Simulation summary

r2SCAN run on LaCu2 in P6/mmm, No. 191 finished: rms vibrational amplitude of lanthanum along a single axis at T = 298 K = 0.109 Å, rms vibrational amplitude of copper along a single axis at T = 298 K = 0.117 Å